## (2×1) Si(100) with H on every dimer atom, one each, etch step (*Si)2(*SiH)SiH + H2(g) → (*Si)(*SiH)SiH2 + *SiH (H2 breaking the Si-Si back bond), surface unit cell of 1.18 nm²
transition-state theory on RPBE//r2SCAN+rVV10 results
remark: r2SCAN+rVV10 missed its lab check on barriers
base-10 logarithm of the forward rate per unoccupied site in s⁻¹, from the gas at 1 Torr, 25 °C: -40.7
base-10 logarithm of the forward rate per unoccupied site in s⁻¹, from the gas at 1 Torr, 250 °C: -21.5
base-10 logarithm of the forward rate per unoccupied site in s⁻¹, from the gas at 1 Torr, 600 °C: -11.3

## polar orthorhombic (Pca21) HfO$_2$ with La on 3.12% of the cation sites and Ta on 3.12% of the cation sites, 0 GPa, one Hf$_{30}$LaTaO$_{64}$ quasirandom supercell, spatially uniform +P to −P switching, cross-plane oxygen motion through Pbcm
r2SCAN+rVV10 results
remark: not checked against measurements
polarisation switching barrier: 160.4 meV per formula unit
relative energy of the reversed state (initial state = 0, dopants not redistributed): 0.3 meV per formula unit
switched charge density along c divided by two (P$_s$): 68.0 μC cm⁻²

## anatase TiO$_2$:Y,Sb (1 Y and 1 Sb at Ti sites, 8-formula-unit cell), space group P1, fully optimized lattice, most stable atomic arrangement found, axes referred to ideal anatase with a ≤ b
DFT-PBEsol results
remark: not checked against measurements
lattice constant a: 3.789 Å
b: 3.841 Å
cell parameter along the c axis: 10.115 Å
volume per formula unit: 36.81 Å^3
largest cell-angle deviation Δθ$_{max}$ from 90°: 0.4 degrees

## copper (Fm$\bar{3}$m), vacancy-assisted W migration, on the Cu sublattice, in a pair with one Cu vacancy
optB86b-vdW on r2SCAN geometries results
remark: the same calculation in r2SCAN missed its lab check on differences between solutes
activation energy of diffusion with equilibrium vacancies: 2.18 eV
activation energy of diffusion at a fixed vacancy concentration: 1.04 eV